Simulation summary

tetragonal Pb$_2$VO$_4$ (space group #139) | TM | density of states within about 0.2 eV of the Fermi level 0.290 states/eV per atom | spin polarisation near the Fermi level 96.17 % | largest spin moment on one atom 1.003 μB
monoclinic Pd$_4$AuSn (space group #5) | r2SCAN+SOC | density of states within about 0.4 eV of the Fermi level 0.485 states/eV per atom
orthorhombic Sr$_3$Fe$_2$O$_5$ (space group #71) | GGA-PBEsol | net moment 0.49 μB per atom
monoclinic Na$_2$HgSiS$_2$Se$_2$ (space group #5) | HSE06 hybrid DFT | computed smallest direct gap 2.491 eV